First-principles data

MgO, Zn substitutional on Mg (Zn_Mg), charge +1, spin 1/2, about D2h symmetry by DD-PBE0 on HSE06 geometries → net spin on all the Mg atoms -0.02 electrons, net spin on all the O atoms 0.92 electrons, net spin on all the Zn atoms 0.11 electrons